Simulation summary

DFT-r2SCAN gives a neutral Cd vacancy in Cd17Al2Si6O32 [P-1] (Cd-rich) a formation energy of 2.98 eV.
r2SCAN+U predicts that NiV2O6 [C2/m] has a density of 3.79 g/cm³.
r2SCAN+rVV10 gives monoclinic Ni₇Ga₁₆CrS₃₂ [C2/m] (remark: the magnetic order is undecided) a net magnetic moment of 0.00 μB per atom.
r2SCAN+rVV10 gives tetragonal Cu₇Ga₈Se₁₆ [P4̄] a formation energy of -0.57 eV per atom.
DFT-r2SCAN gives trigonal Sr₄ZrIr₂O₉ [P321] a net magnetic moment of 0.00 μB per atom.
DFT-r2SCAN predicts that trigonal Ac₂O₂Te [P3̄m1] has a binding energy of a hydrogen-like donor of 33.4 meV, an orbital radius of a hydrogen-like donor of 14.7 Å and a static permittivity that screens a point charge of 14.6.
r2SCAN+U gives Ag3V2O8 [P-1] a volume of 14.3 Å³ per atom.
r2SCAN+rVV10 gives orthorhombic TaSeS [Pnma] (treated as non-magnetic) a volume of 20.9 Å³ per atom.
DFT-r2SCAN predicts that a (041) slab of orthorhombic Sc₂PtGe₆ [Cmmm] has a work function of 4.25 eV.
DFT-r2SCAN gives the (001) surface of MnCo2B [Pnma] a work function of 4.48 eV.
PBEsol, with faces that a learned potential relaxed and DFT didn't predicts that tetragonal LaFe₂Si₂C [I4/mmm] (face: (0 0 1)) has a formation energy of a 5 nm particle, from slabs that a learned potential relaxed and DFT didn't of -0.184 eV per atom.
DFT-r2SCAN gives interstitial He in Pd7Al13 [P3m1] a change of the cell's net moment with one He atom added of 0.00 μB.
a learned potential, harmonic, on a structure that the potential relaxed and DFT didn't predicts that Mn8Sb16O33 [P1] has a lowest optical phonon at Γ (negative if imaginary) by a learned potential of 35 cm⁻¹, a highest phonon at Γ without the LO shift by a learned potential of 798 cm⁻¹, a lowest phonon among the waves that double the cell (negative if imaginary) by a learned potential of 19 cm⁻¹, a most imaginary phonon (negative, or 0 if there is none) by a learned potential of 0 cm⁻¹, a top of the phonon spectrum by a learned potential of 801 cm⁻¹ and a mean phonon frequency by a learned potential of 317 cm⁻¹.
G₀W₀@HSE06 gives vysotskite (PdS) [P4₂/m] (start: HSE06) a least direct gap by G0W0 from HSE06 of 1.19 eV and an excess of the least direct gap over the band gap by G0W0 from HSE06 of 0.15 eV. In experiments on PdS (P42/m), the band gap is 1.6 eV.
DFT-r2SCAN predicts that monoclinic Ni₃ZnB₂ [C2/m] has a shear modulus of 95 GPa and a Young's modulus of 248 GPa.
r2SCAN+rVV10 gives RbClO4 [P6222] a formation energy of -0.73 eV per atom. In the lab, RbClO4 (Pnma) shows a formation enthalpy of -103.87 kcal/mol (298 K).